Calculated properties

crystal; space group; system; theory; volume [Å³ per atom]
MnAu5; Pmmn; spins alternating (010) planes; GGA-PBEsol; 16.6
Ti5CrMn6; Immm; at 5 GPa; r²SCAN; 12.3
InGa4As3Bi2; R3m; -; PET-OMat-S (machine-learned potential); 28.9
Hf3Sb4; No. 139; -; PET-OMAD-S (machine-learned potential); 22.3